| Compound | Symmetry | Case | Theory | Calculated band gap E_g [eV] |
|---|---|---|---|---|
| SnSiTe3 | P-31m | ultrathin sheet, 2 ML | DFT (r2SCAN) | 0.00 |
| SrCu2As2 | - | slab model of the (100) surface, around 11 Å in thickness, indices relative to the ordered structure's axes, outermost Cu exchanged for Ni | HISS | 0.00 |